First-principles data

Compound; Space group; Functional; Polycrystalline shear wave velocity [km/s]; θD from elastic constants [K]
2H-Si0.5Ge0.5; -; r2SCAN; 4.011; 474.8
Ag2CdPb; Pmm2; PBE; 0.882; 106.1